First-principles data

According to rVV10, As4S5 [P21/m] (remark: without LO-TO splitting) has a top optical phonon of 348 cm-1.
At the DFT (PBEsol) level, tetragonal Fe₄Pd₅ [I4/mmm] shows a lowest optical phonon at the zone centre (negative if imaginary) of 66.04 cm⁻¹.
According to WC, CoNi2Ga [P4/mmm] has a net moment of 0.49 μB/atom.
At the DFT (r2SCAN) level, trigonal PbCd₂SSe₂ [P3m1] shows a volume of 24.0 Å³/atom.
According to HISS+SOC, tetragonal HfTiWPd [P4mm] has a theoretical band gap of 0.00 eV.
At the DD-PBE0 level, Cd2Zn3S2Se3 [Imm2] (-1.5% uniaxial strain along [010]) shows a theoretical smallest direct gap of 2.072 eV.
At the DD-RSH-CAM level, cubic SrLa₂O₄ [Fd3̄m] shows a theoretical band gap of 6.58 eV.
According to DD-r2SCANH, monoclinic Sc₂Se₂O₆ClF [Pm] has a theoretical band gap of 7.14 eV.